Crystal & Symmetry & System & Functional & Result \\
\hline
Ni$_{3}$GeS$_{5}$ & R$\bar{3}$m, #166 & - & r²SCAN+rVV10 & density 4.70 g/cm³; energy above competing phases 13 meV/atom; cohesive energy 4.26 eV/atom \\
GaVF$_{3}$ & Imma, #74 & - & r²SCAN+U & density 4.24 g/cm³; energy above competing phases 185 meV/atom \\
CuGa$_{2}$Si$_{2}$N$_{5}$ & P1, #1 & - & r2SCAN & density 5.29 g/cm³; energy above competing phases 88 meV/atom; cohesive energy 5.06 eV/atom \\
MnTi$_{2}$Se$_{6}$ & P$\bar{3}$1m, #162 & - & rev-vdW-DF2 & density 5.42 g/cm³; energy above competing phases 18 meV/atom; states at Fermi level 0.29 per eV per atom \\
AuIrO$_{4}$ & P$\bar{1}$, #2 & - & r2SCAN & density 10.14 g/cm³; energy above competing phases 107 meV/atom; cohesive energy 4.08 eV/atom \\
Nd$_{2}$Pd$_{3}$Sb$_{4}$ & P2$_{1}$/m, #11 & - & r²SCAN+rVV10 & density 8.73 g/cm³; energy above competing phases 26 meV/atom; states at Fermi level 0.42 per eV per atom \\
Ni$_{3}$Fe$_{5}$AlCr$_{3}$O$_{15}$N & Cm, #8 & - & r2SCAN & density 5.25 g/cm³; energy above competing phases 32 meV/atom; cohesive energy 5.34 eV/atom \\
Cu4WO5 & P-42m & - & r2SCAN & density 6.70 g/cm³; cohesive energy 4.97 eV/atom; states at Fermi level 0.095 per eV per atom \\
W$_{3}$Pb & P4/nmm, #129 & - & r2SCAN & density 16.22 g/cm³; energy above competing phases 50 meV/atom; states at Fermi level 0.42 per eV per atom \\
CuTiO2 & P-1 & - & r²SCAN+U & density 4.98 g/cm³; energy above competing phases 240 meV/atom; states at Fermi level 0.07 per eV per atom \\
Mn$_{6}$Cu$_{2}$Ga & I4/mmm, #139 & - & r2SCAN & density 7.07 g/cm³; energy above competing phases 9 meV/atom; cohesive energy 3.47 eV/atom; states at Fermi level 0.26 per eV per atom \\
ThPt$_{3}$B$_{2}$ & Cmmm, #65 & without spin polarization & r2SCAN & density 15.78 g/cm³; cohesive energy 6.41 eV/atom; states at Fermi level 0.569 per eV per atom \\
ScTi$_{3}$N$_{5}$ & Cm, #8 & - & r²SCAN+rVV10 & density 4.41 g/cm³; energy above competing phases 62 meV/atom; cohesive energy 6.59 eV/atom \\
Ag$_{2}$Zn$_{3}$SiAs$_{4}$ & I$\bar{4}$2m, #121 & - & r²SCAN+rVV10 & density 6.06 g/cm³; energy above competing phases 215 meV/atom; cohesive energy 2.82 eV/atom; states at Fermi level 0.03 per eV per atom \\
Ge$_{3}$MoO$_{6}$ & Ia$\bar{3}$, #206 & - & r²SCAN+U & density 5.28 g/cm³; energy above competing phases 155 meV/atom \\
LiTa$_{12}$O$_{12}$ & P4/mmm, #123 & - & r2SCAN & density 13.03 g/cm³; energy above competing phases 107 meV/atom; cohesive energy 7.32 eV/atom; states at Fermi level 0.30 per eV per atom \\
InGaSe$_{3}$ & Cc, #9 & - & r²SCAN+rVV10 & density 5.29 g/cm³; cohesive energy 3.45 eV/atom \\
AgHg2BSe4 & I-4 & - & r²SCAN+rVV10 & density 7.31 g/cm³; energy above competing phases 49 meV/atom; cohesive energy 2.88 eV/atom \\
FeCoAu$_{2}$ & P4/nmm, #129 & - & r2SCAN & density 14.57 g/cm³; energy above competing phases 18 meV/atom; cohesive energy 4.15 eV/atom; states at Fermi level 0.31 per eV per atom \\
Mg4Si & Pmmm & - & r2SCAN & density 1.88 g/cm³; energy above competing phases 74 meV/atom; cohesive energy 2.35 eV/atom; states at Fermi level 0.22 per eV per atom \\
CoAl$_{2}$ & C2/m, #12 & - & r2SCAN & density 4.75 g/cm³; energy above competing phases 139 meV/atom; cohesive energy 4.27 eV/atom; states at Fermi level 0.28 per eV per atom \\
TiTaFe$_{6}$ & P$\bar{6}$m2, #187 & - & r2SCAN & density 9.04 g/cm³; cohesive energy 5.00 eV/atom; states at Fermi level 0.74 per eV per atom \\
SrCu$_{4}$O$_{3}$ & Pmma, #51 & - & r2SCAN & density 6.34 g/cm³; energy above competing phases 27 meV/atom; cohesive energy 4.37 eV/atom; states at Fermi level 0.10 per eV per atom \\
NbCu$_{4}$ & I4/m, #87 & - & r2SCAN & density 8.99 g/cm³; energy above competing phases 132 meV/atom; cohesive energy 4.28 eV/atom; states at Fermi level 0.63 per eV per atom \\